First-principles data

CaRa2Sr [#216] was studied in DFT (PBEsol), where its formation energy equals 0.05 eV/atom.

Na2Pt3Se [#166] was studied in DFT (PBEsol), where its formation energy equals -0.31 eV/atom.

PdBi2 [I4/mcm] was studied in DFT (r2SCAN), where its formation energy equals -0.13 eV/atom.

Within r²SCAN+rVV10, NaSe2Y [#166] is found to have a formation energy of -2.00 eV/atom.

Bi2BrLiSr [#139] was studied in r²SCAN+rVV10, where its formation energy equals -1.09 eV/atom.

Tc2Pt2B [P3m1] was studied in r²SCANh, where its formation energy equals -0.19 eV/atom.

Within DFT (r2SCAN), BeS [Pm-3n] is found to have a formation energy of -1.03 eV/atom. Experimentally, BeS (zincblende, F-43m) has a formation enthalpy of -56 kcal/mol (298.15 K, solution calorimetry).

Li2MnNiO4 [#119] was studied in r²SCAN+U, where its formation energy equals -1.87 eV/atom.

BiBrCu [#166] was studied in r²SCAN+rVV10, where its formation energy equals -0.16 eV/atom.

La8Pt [Fm-3m] was studied in DFT (r2SCAN), where its formation energy equals -0.23 eV/atom.

Within r²SCAN+rVV10, Cl6Cs2HgPd [#139] is found to have a formation energy of -1.48 eV/atom.

Within DFT (r2SCAN), KLaTe2 [R-3m] is found to have a formation energy of -1.77 eV/atom.

Within r²SCAN+rVV10, AuPdTe4 [#10] is found to have a formation energy of -0.21 eV/atom.

IrLi2Si [#216] was studied in DFT (PBEsol), where its formation energy equals -0.53 eV/atom.

Within optB86b-vdW, Mo2S6SbTa [#12] is found to have a formation energy of -0.91 eV/atom.

Na3NbS3Se [#160] was studied in r²SCAN+D3, where its formation energy equals -1.27 eV/atom.